DFT results

Formula, Symmetry, Case, experiment, Method, Remark, Result
barium carbonate (BaCO3), "Pnma, no. 62", "(001) facet, 13.3 Å film", -, HSE06@PBE, -, ionization potential 5.49 eV
MgCdSe2, R3m, "(11-20) surface, 8.6 Å film", -, HSE06@PBE, -, ionization potential 6.57 eV
rutile hafnium(IV) oxide, -, "C-on-O substitution (CO), 1 in 16", -, WC, doubtful: it includes the strain energy of another functional's geometry, substitution energy 9.50 eV
Bi2Sb2Se3Te3, "C2/m, no. 12", "atomically thin sheet, 1 layer", -, PBE+D3(BJ), -, ionization potential 5.25 eV
Sn3PtSe2S6, "R-3m, no. 166", -, -, HSE06@PBE, -, calculated band gap 1.18 eV
Ga3P2As, "Imm2, no. 44", -, -, HSE06@PBE, -, calculated smallest direct gap 1.900 eV
Cr3Si-type trimolybdenum silicide, -, "W-on-Mo substitution (WMo), 16.7% W", -, GGA-PBE, -, density of states within about 0.4 eV of the Fermi level 0.445 states/eV per atom
α-aluminum(III) oxide, "R-3c, no. 167", "(0001) facet, 4.4 Å film", Al2O3 (amorphous): electron affinity 3 eV, GGA-PBE, -, electron affinity 2.18 eV